With HSE06 hybrid DFT, we obtain for half-Heusler PtMgSb (space group F-43m) (under biaxial strain of +1% in the (110) plane) a lowest optical phonon frequency at Γ (imaginary shown as negative) of 131.8 cm-1. Calculations on Mg2Sb2S4BrCl (space group Cm) with vdW-DF3-opt1 yield a volume per atom of 22.4 Å³ per atom. Calculations on Al2GaInSb4 (space group I-4) with HSE06 hybrid DFT (remark: doubtful) yield an effective mass of electrons of 0.16 m_0. Calculations on NbNi (space group Cmcm) with DFT-LDA yield a mean density of states in a window of roughly ±0.2 eV centred on EF of 1.098 states/eV per atom and an average band velocity magnitude at EF of 2.746 10⁵ m/s.